When tetragonal Mg$_5$PdAu$_2$Sn$_2$ (space group P4/mbm, tetragonal) is calculated with r²SCAN, the width of the photon-energy range with hyperbolic dispersion is 0.00 eV and the mean imaginary dielectric constant ε₂ due to interband transitions at wavelengths of 800 to 2500 nm is 74.